DFT results

Calculations on cyclo[C(CH3)CH2CH2CHCH](ads) on Ru(0001) with rev-vdW-DF2 yield a d(C_ads–Ru_surf), shortest of 2.14 Å, a d(H_ads–Ru_surf), shortest of 1.98 Å, a longest C–C bond in the adsorbed species of 1.54 Å and an intra-adsorbate C–H bond length of 1.14 Å.